Computed values

The reaction [C2H5O]* + HfCl4 → Cl* + [C2H5O]HfCl3 at a full inhibitor layer of ethanol (bound by EtOH → C2H5O* + ½ H2; 5.9 per nm²) on clean Mo(110) (1.54 nm² surface unit cell) was studied in r²SCAN+rVV10, where its reacting Hf–O bond distance at the saddle point equals 1.89 Å, its reacting Hf–Cl bond distance at the saddle point equals 3.03 Å and its reacting Cl–Mo bond distance at the saddle point equals 2.79 Å. The reaction HfCl4 → HfCl3* + Cl* at a full inhibitor layer of aniline (bound by aniline → C6H6N* + H*; 1.4 per nm²), less one molecule per cell, on amorphous SiO₂ after drying, with exposed, strained Si and a free OH coverage of 1.4 per nm² (1.45 nm² surface unit cell) was studied in r²SCAN+rVV10 (remark: one patch of a glass that a learned potential made; the slab has a lower form), where its reacting Hf–O bond distance at the saddle point equals 2.06 Å, its reacting Cl–Si bond distance at the saddle point equals 3.07 Å, its reacting Hf–Cl bond distance at the saddle point equals 2.48 Å and its reacting O–Si bond distance at the saddle point equals 3.19 Å.